Computed values

formula & symmetry & system & theory & remark & result \\
\hline
single K atom inserted into an amorphous SiCN:H network with 21 at.% H & - & q = +1, mean over supercells & r2SCAN & not checked against measurements; the glass is a bond-switching model; the guest binds to a flaw of the glass in some cells; a lower path may be missing & activation barrier for moving 10 Å from the ground-state site 2.73 eV \\
rhombohedral barium titanium oxide & - & aluminum substitutional on barium & r2SCAN & this charge state isn't settled & nearest-neighbour Al–O distance, charge state 0 1.82 Å; magnitude of the Al displacement from its lattice site for defect charge 0 1.38 Å \\
H-passivated Ge(100)-2×1 surface made up of H–Ge–Ge–H dimers & - & band of the skeletal bend at Ge bonded to three Ge and N (mixed with the torsion of CH3 bonded to N; motion of the slab's own bonds; one mode per cell) at the reacting site after the step Ge-H* + SiMe3(NMe2) → Ge-NMe2* + SiHMe3, 1.3 nm² per periodic cell & PBEsol & not checked against measurements; the product may have lower forms & out-of-plane IR intensity per cell 0.0 km/mol \\
cubic nickel monoaluminide & Pm$\bar{3}$m & ruthenium substitutional on aluminum & r2SCAN & not checked against measurements & defect formation energy relative to the lowest-energy Ru site at the Ni-rich limit where a native defect becomes spontaneous 0.91 eV; defect formation energy relative to the lowest-energy Ru site at the Al-rich limit where a native defect becomes spontaneous 2.97 eV; defect formation energy relative to the lowest-energy Ru site, with chemical potentials halfway between their extremes 1.94 eV \\
bare Ru(0001) substrate & - & ordered monolayer of the amine C6H7N (R-NH2 → RNH2*, R = phenyl), packing density 4.54 molecules/nm², 2 per supercell & rev-vdW-DF2 & this kind of calculation missed its lab check; not every molecule is bonded to the surface & z$_{max}$(molecules) − z$_{max}$(uncoated surface), excluding H atoms 6.1 Å \\
amorphous Al$_{2}$O$_{3}$ surface with an OH density of 7.2 nm⁻² & - & pinacolborane adsorbed, in-plane cell area 1.11 nm² & transition-state theory on rev-vdW-DF2//r2SCAN+rVV10 & not checked against measurements; includes a surface proton's move; one patch of a glass that a learned potential made; the slab has a lower form & E$_{a}$(molecular desorption, 250 °C) in the Arrhenius rate law 1.00 eV; log10 of the molecular desorption rate constant in s⁻¹ at 150 °C 6.6; log10 of the molecular desorption rate constant in s⁻¹ at 250 °C 8.9; log10 of the molecular desorption rate constant in s⁻¹ at 350 °C 10.4; log10 of the molecular desorption rate constant in s⁻¹ at 450 °C 11.5 \\
CH$_{3}$NC(CH$_{3}$)NCH$_{2}$ on Ru/Si-terminated RuSi(110) (CsCl prototype) & - & - & r2SCAN+rVV10//rev-vdW-DF2 & the same calculation in rev-vdW-DF2 missed its lab check on binding energies & ΔG of adsorption at 200 °C and a pressure of 10 Pa, harmonic adsorbate model -0.92 eV; ΔG of adsorption at 300 °C and a pressure of 10 Pa, harmonic adsorbate model -0.61 eV; ΔG of adsorption at 400 °C and a pressure of 10 Pa, harmonic adsorbate model -0.31 eV \\
substitutional Ta on the Al site at the 180° domain wall lying in the (21$\bar{3}$0) plane of wurtzite AlN & - & kinked IDB*, kink spacing 2½ cells, migrating by kink motion, charge state +2, one defect per 82 Å² of wall & r2SCAN+rVV10 & - & d$_{min}$(Ta) at the lowest-energy domain-wall site 1.92 Å; Bader charge on Ta at the lowest-energy domain-wall site 2.55 e; d$_{min}$(Ta) in the preferred domain 1.93 Å; QTAIM (Bader) net charge of Ta in its favored domain 2.54 e \\
bare Pt(111) versus amorphous SiO2 with 4.1 OH per nm² & - & initial uptake of HfCl4 after the inhibitor bis(dimethylamino)dimethylsilane (100 Pa; a full layer wherever it stays), precursor at 10 Pa & transition-state theory on optB88-vdW//r2SCAN+rVV10 (no better than guessing on published processes) & r2SCAN+rVV10 missed its lab check on sticking probabilities; first steps on ideal surfaces, not a film's selectivity; one patch of a glass that a learned potential made; the slab has a lower form; this approach missed its lab check on selectivity; uptake on Pt(111) may be too high; uptake on SiO2 is rough & lg of the substrate-to-substrate uptake rate ratio, Pt(111) divided by SiO$_{2}$, T = 150 °C 0.0; lg of the substrate-to-substrate uptake rate ratio, Pt(111) divided by SiO$_{2}$, T = 250 °C 0.4; lg of the substrate-to-substrate uptake rate ratio, Pt(111) divided by SiO$_{2}$, T = 350 °C 0.9 \\
α-cristobalite SiO2(101) with 4.9 single silanols per nm² & - & band of the O-H stretch of hydrogen-bonded OH bonded to Mo and Si (one mode per cell) at the reacting site after the step Mo(CO)6 → Mo(CO)5* + CO, 1.6 nm² cell & PBEsol & not checked against measurements; the product may have lower forms; rough, from few k-points & in-plane infrared intensity I$_{x}$ + I$_{y}$ per cell 1200 km/mol \\
clean tungsten (110) surface & - & reaction [C5H7O2]* + Mo(NMe2)4 → NMe2* + [C5H7O2]Mo(NMe2)3* (Mo(NMe2)4 = tetrakis(dimethylamido)molybdenum) at a full inhibitor layer of acetylacetone (enol) (bound by Hacac → C5H7O2* + ½ H2; 2.7 per nm²), less one molecule per cell,, in-plane cell area 1.48 nm² & r2SCAN+rVV10 & not checked against measurements & energy of the adsorbed products relative to the separated reactants -0.51 eV \\
Hf in place of one Al atom in the top plane of the Al/Co-terminated CoAl(110) surface & - & - & r2SCAN+rVV10 on rescaled rev-vdW-DF2 geometries & the same calculation in rev-vdW-DF2 missed its lab check on pure metals; the slab may have a lower magnetic state & E$_{sub}$ (Hf replacing Al, solid Hf and Al as references) -0.03 eV; segregation energy E$_{seg}$ with respect to the same type of site at a depth of 4.1 Å (negative if this site is favoured) -0.80 eV \\
Mo(NH$_{3}$)Br$_{4}$* decomposition to Mo(NH$_{3}$)Br$_{3}$* + Br* over Mo/N-terminated β-Mo$_{2}$N(001) & - & - & RPBE//rev-vdW-DF2 & this method puts whole depositions too far uphill & reaction energy E$_{rxn}$, non-interacting separate adsorbates -0.03 eV \\
amorphous gallium zinc oxide with an atomic Ga:Zn ratio of 5:1 & - & O atom (neighbours Ga at 1.81 Å (which has 3 O), Ga at 1.88 Å (4 O), Ga at 1.97 Å (5 O); 1.94 Å from the defect) at an O vacancy (charge +1; the missing O was bonded to 3 Ga; nearest metals Ga at 1.7 Å, Ga at 1.7 Å, Ga at 1.9 Å, Ga at 3.2 Å and Zn at 3.3 Å) & LAK on r2SCAN geometries & a learned potential made the glass; this form is never the stable one in HSE06 & s-orbital spin population in the atom's PAW sphere 0.005 electrons; l = 1 projected spin population in the atom's PAW augmentation sphere 0.081 electrons \\
bare amorphous InGaZnO4 & - & C atom (in C4H10Al; bonded to 3 H and C; C-C 1.53 Å) of reacted AlEt3 (split into C4H10Al (on O) and C2H5 (on Ga)), coverage 0.86 per nm² & r2SCAN on r2SCAN+rVV10 geometries & one small patch, and a learned potential made the glass; other products may be lower & net Bader charge of the carbon atom in the ground state 0.04 e; final-state Bader charge of C, including the core-hole charge -1.09 e; extra electrons in the adsorbate's Bader volumes with the core hole relative to the ground state (overestimate of charge transfer) 0.09 \\
aluminum nitride & - & nitrogen on the aluminum site, charge +3, spin 1/2, about Cs symmetry, nucleus: Al with 4 N at 1.87 to 1.91 Å, 1.91 Å from the atom with the most spin & r2SCAN on HSE06 geometries & - & quadrupole coupling constant C$_{Q}$(²⁷Al) 5.26 MHz; Voronoi atomic spin population ρ 0.000 electrons \\